First-principles data

baddeleyite-type hafnium oxide, point defect Hg_Hf, N↑ − N↓ equivalent to 1 μB at q = -3 and 0 μB at q = -4, higher-lying local minimum at q = -4
functional: HISS
remark: one charge is never the lowest (negative U)
total mass-weighted distortion ΔQ (-3/-4): 15.64 amu^½ Å
maximum ionic displacement between the -3 and -4 charge states: 1.12 Å

4H-silicon carbide (space group P63mc), point defect Os_Si, quasi-cubic (k) Si site, total magnetic moment 1 μB for q = +1 and 0 μB for q = 0, metastable configuration for q = 0
functional: r²SCAN
total mass-weighted distortion ΔQ (+1/0): 0.51 amu^½ Å
maximum ionic displacement between the +1 and 0 charge states: 0.03 Å

quartz (silica) (space group P3221), point defect O_i, N↑ − N↓ equivalent to 1 μB at q = -1 and 0 μB at q = -2, higher-lying local minimum at q = -1
functional: r²SCAN
total mass-weighted distortion ΔQ (-1/-2): 4.80 amu^½ Å
maximum ionic displacement between the -1 and -2 charge states: 0.43 Å

beta-silicon nitride, point defect Pd_Si, net magnetization 1 μB (q = -3), 0 μB (q = -4)
functional: r²SCAN
remark: an unsure charge correction
total mass-weighted distortion ΔQ (-3/-4): 3.55 amu^½ Å
maximum ionic displacement between the -3 and -4 charge states: 0.30 Å

diamond cubic silicon (space group Fd-3m), Au_Si–Te_Si complex, net magnetization 2 μB (q = +1), 1 μB (q = 0)
functional: HISS
remark: the spin is unsure
total mass-weighted distortion ΔQ (+1/0): 2.53 amu^½ Å
maximum ionic displacement between the +1 and 0 charge states: 0.13 Å

wurtzite gallium nitride (space group P63mc), point defect F_i, net magnetization 0 μB (q = +1), 1 μB (q = 0)
functional: DD-r2SCAN
remark: one charge is never the lowest (negative U)
total mass-weighted distortion ΔQ (+1/0): 4.96 amu^½ Å
maximum ionic displacement between the +1 and 0 charge states: 0.84 Å